Calculated properties

r2SCAN+rVV10 predicts that the reaction Hf(NMe2)4 → Hf(NMe2)3* + NMe2* (Hf(NMe2)4 = tetrakis(dimethylamido)hafnium) at a full inhibitor layer of HCOOH (bound by HCOOH → CHO2* + ½ H2; 7.6 per nm²), less one molecule per cell, on clean Ru(0001) (1.57 nm² supercell) (remark: not checked against measurements; the inhibitors move aside, over an unknown barrier) has an ETS relative to the separated reactants of 0.12 eV, a reaction barrier from the adsorbed state of 1.07 eV, a TS energy on the inhibited surface relative to that on the uninhibited surface, each at its best site of 3.31 eV and a reaction energy before product desorption, relative to the separated reactants of -0.91 eV.

optB88-vdW//r2SCAN+rVV10 predicts that the reaction Ru(PhEt)(Et-chd) → Ru(PhEt)* + Et-chd* (Ru(PhEt)(Et-chd) = (1-ethyl-1,4-cyclohexadiene)(ethylbenzene)ruthenium) at a full inhibitor layer of butanal (bound by butanal → C4H7O* + ½ H2; 5.6 per nm²), less one molecule per cell, on bare (100) face of TiN (1.78 nm² supercell) (remark: not checked against measurements; a structure isn't fully relaxed; from a constrained structure, not a true saddle) has an ETS relative to the separated reactants of 4.22 eV, a reaction barrier from the adsorbed state of 5.15 eV and a TS energy on the inhibited surface relative to that on the uninhibited surface, each at its best site of 4.24 eV.

HSE06-D3(BJ)//r2SCAN+rVV10 gives the reaction O-[C3H9Si]* + MoO2Cl2 → O-MoO2Cl* + [C3H9Si]Cl at a full inhibitor layer of (dimethylamino)trimethylsilane (bound by SiMe3(NMe2) + H* → SiC3H9* + C2H7N; 3.4 per nm²) on a-InGaZnO4 (6.9 OH/nm²) (1.16 nm² supercell) (remark: not checked against measurements; one patch of a glass that a learned potential made; the slab has a lower form) an ETS relative to the separated reactants of 1.73 eV, a reaction barrier from the adsorbed state of 2.15 eV, a reaction energy before product desorption, relative to the separated reactants of 1.33 eV and a ΔE_rxn (separated reactants → separated products) of -0.68 eV.

r2SCAN+rVV10 predicts that the reaction [C8H17S]* + HfCl4 → Cl* + [C8H17S]HfCl3 at a full inhibitor layer of 1-octanethiol (bound by OctSH → C8H17S* + ½ H2; 6.1 per nm²), less one molecule per cell, on bare Cu(111) (1.48 nm² cell) (remark: not checked against measurements; from a constrained structure, not a true saddle; the products lie above the transition state; the top may be a constrained point on the way into the layer) has an ETS relative to the separated reactants of 0.77 eV.

ωB97M-V//r2SCAN+rVV10 gives the reaction Mo(CO)6 → Mo(CO)5* + CO at a full inhibitor layer of aniline (bound by aniline + OH* → C6H6N* + H2O; 4.5 per nm²) on a-Al2O3 (7.2 OH/nm²) (1.11 nm² supercell) (remark: not checked against measurements; from a constrained structure, not a true saddle; one patch of a glass that a learned potential made; the slab has a lower form) an ETS relative to the separated reactants of 7.22 eV and a reaction barrier from the adsorbed state of 7.62 eV.

rev-vdW-DF2//r2SCAN+rVV10 predicts that the reaction [C2H3O2]* + Hf(MeCp)2Me(OMe) → Me* + [C2H3O2]Hf(MeCp)2(OMe)* (Hf(MeCp)2Me(OMe) = methoxo(methyl)bis(methylcyclopentadienyl)hafnium) at a full inhibitor layer of acetic acid (bound by AcOH + OH* → C2H3O2* + H2O; 6.7 per nm²) on amorphous HfO2 with 6.7 OH per nm² (1.19 nm² cell) (remark: not checked against measurements; one patch of a glass that a learned potential made; other bonds change too) has an ETS relative to the separated reactants of 1.21 eV, a reaction barrier from the adsorbed state of 1.99 eV and a reaction energy before product desorption, relative to the separated reactants of 1.03 eV.

ωB97M-V//r2SCAN+rVV10 predicts that the reaction O-H* + Ru(EtCp)2 → O-Ru(EtCp)* + EtCpH (Ru(EtCp)2 = bis(ethylcyclopentadienyl)ruthenium) at a full inhibitor layer of (dimethylamino)trimethylsilane (bound by SiMe3(NMe2) + H* → SiC3H9* + C2H7N; 0.7 per nm²) on methylated amorphous SiO2 with 2.8 Si-CH3/nm² and 1.4 OH/nm² (model of SiOCH) (1.45 nm² supercell) (remark: not checked against measurements; one patch of a glass that a learned potential made; the slab may have a lower form) has an ETS relative to the separated reactants of 2.01 eV, a reaction barrier from the adsorbed state of 2.84 eV, a TS energy on the inhibited surface relative to that on the uninhibited surface, each at its best site of 0.57 eV, a reaction energy before product desorption, relative to the separated reactants of 1.19 eV and a ΔE_rxn (separated reactants → separated products) of 2.47 eV.

r2SCAN+rVV10 gives the reaction Si-O + HF → Si-F + H-O of one molecule with one Si-O bond in hydrogen-free a-SiOC containing 9 at.% carbon (Si42C10O64 cell) (single site chosen for a low-energy transition state: bond length 1.7 Å, Si under attack with 3 O and 1 C neighbors, departing O with 2 Si neighbors and a bond angle of 125°) (remark: barely checked against measurements; the glass is a bond-switching model; probably about 0.2 eV too low, to judge by coupled cluster on molecules) an energy of the activated complex relative to the free gas and the bare glass of -0.04 eV and a barrier height from the molecule's lowest-energy configuration adjacent to the bond of 0.38 eV.

rev-vdW-DF2//r2SCAN+rVV10 predicts that the reaction [C4H3N]H* + Hf(NMe2)4 → [C4H3N]Hf(NMe2)3* + HNMe2 (Hf(NMe2)4 = tetrakis(dimethylamido)hafnium) at a full inhibitor layer of pyrrole (bound by pyrrole → C4H4N* + ½ H2; 4.7 per nm²), less one molecule per cell, on clean W(110) (1.48 nm² supercell) (remark: not checked against measurements) has an ETS relative to the separated reactants of -0.66 eV, a reaction barrier from the adsorbed state of 0.30 eV, a reaction energy before product desorption, relative to the separated reactants of -0.97 eV and a ΔE_rxn (separated reactants → separated products) of -0.85 eV.

optB88-vdW//r2SCAN+rVV10 gives the reaction [C2H3O2]* + HfCl4 → Cl* + [C2H3O2]HfCl3* at a full inhibitor layer of acetic acid (bound by AcOH + OH* → C2H3O2* + H2O; 3.8 per nm²), less one molecule per cell, on model Ru native oxide: disordered RuO2 overlayer on Ru(0001), 3.8 OH per nm² (1.57 nm² supercell) (remark: not checked against measurements; its electronic state is in doubt; one patch of a glass that a learned potential made; the reference layer relaxed to a lower form) an ETS relative to the separated reactants of -1.15 eV, a reaction barrier from the adsorbed state of 0.55 eV and a reaction energy before product desorption, relative to the separated reactants of -1.56 eV.

r2SCAN+rVV10 predicts that the reaction [C5H7O2]* + HfI4 → I* + [C5H7O2]HfI3 at a full inhibitor layer of acetylacetone (enol) (bound by Hacac + NH2* → C5H7O2* + NH3; 3.4 per nm²) on amorphous Si3N4 surface with 4.3 NH2 nm⁻² and 4.3 NH nm⁻² (1.16 nm² supercell) (remark: not checked against measurements; a higher saddle may lie on the way; its edge-sharing tetrahedra may be unusually reactive; one patch of a glass that a learned potential made; the slab has a lower form) has an ETS relative to the separated reactants of 2.34 eV and a reaction barrier from the adsorbed state of 3.88 eV.

optB88-vdW//r2SCAN+rVV10 gives the reaction MoO2(acac)2 → C10H13MoO6* + H* (by C-H scission; MoO2(acac)2 = bis(acetylacetonato)dioxomolybdenum) at a full inhibitor layer of acetylacetone (enol) (bound by Hacac → C5H7O2* + ½ H2; 3.3 per nm²) on bare Mo(110) (1.54 nm² cell) (remark: not checked against measurements; an unconfirmed saddle) an ETS relative to the separated reactants of 1.21 eV, a reaction barrier from the adsorbed state of 2.30 eV and a TS energy on the inhibited surface relative to that on the uninhibited surface, each at its best site of 6.94 eV.